* W at the symmetric Σ11 (113)[1-10] tilt GB in face-centered cubic Ir, substitutional solute on the Ir site, 1.17 atoms nm⁻²: r²SCAN shortest W-Ir distance 2.64 Å, Bader charge of the W solute 1.37 e, expansion normal to the boundary, relative to the clean one 0.01 Å